DFT results

crystal	space group	case	theory	mean lateral strain ε_lat [%]
rhombohedral Bi	R-3m	+1.5% uniaxial strain along [1-100]	r2SCAN	-0.619
YVO4	I41/amd	+1% uniaxial strain along [001]	r2SCAN	-0.292